Simulation summary

Q: What does r2SCAN+SOC give for Ga substituting for Sn in Sc5Sn3 (P63/mcm) (1 in 12) (remark: doubtful: it includes the strain energy of another functional's geometry)?
A: The substitution energy is 0.37 eV.

Q: What does HSE06 give for a phosphorus atom occupying a sulfur lattice site (site 1 of 2) in Pb5S3Se2 (C2/m) (1 in 9)?
A: The substitution energy is 2.02 eV.

Q: What does r²SCAN give for a bromine atom occupying a chlorine lattice site in CuH3NCl (I2_13) (1 in 8)?
A: The substitution energy is 0.37 eV.

Task: estimate the r²SCAN result for a phosphorus atom occupying an arsenic lattice site in TaCaAs2 (R-3m) (1 in 14).
Answer: substitution energy -0.38 eV

Task: estimate the HSE06 result for Si substituting for N in InAl2NAs2 (Cm) (1 in 6).
Answer: substitution energy 2.06 eV

Q: What does LDA give for a selenium atom occupying a tellurium lattice site in Sr2TeI2 (P-3m1) (1 in 7) (remark: doubtful: it includes the strain energy of another functional's geometry)?
A: The substitution energy is -0.70 eV.

Q: What does r²SCAN give for an yttrium atom occupying a strontium lattice site in PtSr2NSb (P4/mmm) (1 in 12)?
A: The substitution energy is -0.07 eV.

Q: What does PET-OMat-S (machine-learned potential) give for a hafnium atom occupying a zirconium lattice site in Pt9FeZr2 (P4/mmm) (1 in 4) (remark: not the ground state)?
A: The substitution energy is -0.19 eV.

Q: What does MACE-MPA-0+D3(BJ) (machine-learned potential) give for a selenium atom occupying a bromine lattice site in CuAs7PS7Br (P2_1/c) (1 in 4)?
A: The substitution energy is 1.24 eV.

Q: What does MS0 give for Au substituting for Cd (next to 4 S) in Mg2Cd3S4Te (I-4m2) (1 in 15) (remark: doubtful: it includes the strain energy of another functional's geometry)?
A: The substitution energy is 2.71 eV.

Q: What does r²SCAN give for As substituting for P (site 1 of 3) in In3Ga2P5 (C2) (1 in 15)?
A: The substitution energy is 0.06 eV.

Q: What does r²SCAN give for a manganese atom occupying a vanadium lattice site in Mo2VTiN4 (P3m1) (1 in 4)?
A: The substitution energy is 1.78 eV.

Task: estimate the HSE06 result for a lutetium atom occupying a strontium lattice site in NbVSr2O6 (C2/m) (1 in 6) (remark: doubtful: it includes the strain energy of another functional's geometry).
Answer: substitution energy -0.22 eV

Q: What does GGA-PBEsol give for a copper atom occupying an iridium lattice site (next to 6 Ir and 6 Ta) in Ir5Ta4 (I4/mmm) (1 in 15)?
A: The substitution energy is 1.63 eV.

Q: What does r2SCAN+rVV10 give for a fluorine atom occupying an oxygen lattice site (site 4 of 4) in Sn2CaSrO6 (Pmn2_1) (1 in 24) (remark: doubtful: it includes the strain energy of another functional's geometry)?
A: The substitution energy is 0.31 eV.

Task: estimate the BEEF-vdW result for a tungsten atom occupying a molybdenum lattice site (site 2 of 2) in Mo3K2As3 (P-6m2) (1 in 12) (remark: doubtful: it includes the strain energy of another functional's geometry).
Answer: substitution energy 0.36 eV

Task: estimate the r2SCAN+rVV10 result for a nitrogen atom occupying a boron lattice site in Rh2ThB2C (I4/mmm) (1 in 10) (remark: doubtful: it includes the strain energy of another functional's geometry).
Answer: substitution energy 2.48 eV

Task: estimate the GGA-PBEsol result for a cobalt atom occupying a titanium lattice site in rutile TiO2 (P4_2/mnm) (1 in 16) (remark: doubtful).
Answer: substitution energy 7.24 eV

Task: estimate the WC result for a lutetium atom occupying a silver lattice site in chalcopyrite GaAgS2 (I-42d) (1 in 10) (remark: doubtful: it includes the strain energy of another functional's geometry).
Answer: substitution energy -0.79 eV

Q: What does SCAN+rVV10 give for a germanium atom occupying a gallium lattice site in GaInS3 (P6_1) (1 in 6) (remark: doubtful: it includes the strain energy of another functional's geometry)?
A: The substitution energy is 2.19 eV.

Q: What does rMS-RPBEl give for a thallium atom occupying a germanium lattice site in GeAs2Te4 (R-3m) (1 in 4) (remark: doubtful: it includes the strain energy of another functional's geometry)?
A: The substitution energy is 0.26 eV.

Q: What does r²SCAN give for a zirconium atom occupying a titanium lattice site in TiLa3Sb5 (P6_3/mcm) (1 in 4)?
A: The substitution energy is -0.57 eV.

Q: What does MACE-MPA-0 (machine-learned potential) give for Al substituting for Ga in LiZn2GaSe4 (I-42m) (1 in 4)?
A: The substitution energy is -0.67 eV.

Q: What does PET-OMAD-S (machine-learned potential) give for a germanium atom occupying an aluminum lattice site (site 1 of 2) in Al3Pd4Ti (R-3m) (1 in 12)?
A: The substitution energy is 1.27 eV.

Q: What does r2SCAN+D3(BJ)-ATM give for a lanthanum atom occupying a barium lattice site in SrBa (P6_3/mmc) (1 in 18)?
A: The substitution energy is 0.63 eV.

Q: What does HSE06 give for Co substituting for V in VSe (Cmcm) (1 in 16)?
A: The substitution energy is 1.57 eV.

Task: estimate the r²SCAN result for an indium atom occupying a gallium lattice site in GaSrSi (P-6m2) (1 in 8) (remark: doubtful).
Answer: substitution energy 0.55 eV

Task: estimate the SevenNet-l3i5 (machine-learned potential) result for a bromine atom occupying a carbon lattice site in AgNCO (P2_1/m) (1 in 8) (remark: doubtful: it includes the strain energy of another functional's geometry).
Answer: substitution energy 4.43 eV

Q: What does rVV10 give for a ruthenium atom occupying a titanium lattice site in TiZrSe4 (P2/m) (1 in 4)?
A: The substitution energy is 2.97 eV.

Q: What does PET-OMat-S (machine-learned potential) give for a calcium atom occupying a strontium lattice site in SnSrO3 (Imma) (1 in 6)?
A: The substitution energy is 0.04 eV.

Task: estimate the GGA-PBEsol result for a sodium atom occupying a silicon lattice site in zircon-type ZrSiO4 (1 in 6).
Answer: substitution energy 11.61 eV

Q: What does GGA-PBEsol give for S substituting for As in In4NPAs2 (P-42m) (1 in 8)?
A: The substitution energy is -1.03 eV.